DFT results

Mo(321) slab with a NH₃ adsorbate layer, 1.11 nm² cell | rev-vdW-DF2 (remark: at best metastable in rev-vdW-DF2) | work function of the adsorbate-covered surface at 9.0 per nm² 2.37 eV | mean atoms-in-molecules (Bader) net charge per adsorbate at 9.0 per square nanometre -0.12 e
Os (P6₃/mmc), unsupported (0001) film with a thickness of 0.65 nm, made, 3 atomic layers | r²SCAN (remark: this method missed its lab check on elements' work functions) | electron work function 5.25 eV
pseudomorphic Mo/Ir(110), 1 monolayer | r2SCAN+rVV10 | E_vac − EF 4.07 eV | d_min(first layer–Ir_sub) 2.59 Å | Bader atomic charge averaged over the first layer 0.69 e | surface-layer spin moment per atom, magnitude, from Hirshfeld analysis 0.00 μB | d-band center of the top layer relative to the Fermi level -0.36 eV
Pt(111) slab with a PF₃ adsorbate layer, 1.29 nm² cell | rev-vdW-DF2 | work function of the adsorbate-covered surface at 0.8 per nm² 5.74 eV | mean atoms-in-molecules (Bader) net charge per adsorbate at 0.8 per square nanometre 0.28 e | work function of the adsorbate-covered surface at 1.6 per nm² 5.59 eV | mean atoms-in-molecules (Bader) net charge per adsorbate at 1.6 per square nanometre 0.27 e | work function of the adsorbate-covered surface at 2.3 per nm² 5.47 eV | mean atoms-in-molecules (Bader) net charge per adsorbate at 2.3 per square nanometre 0.26 e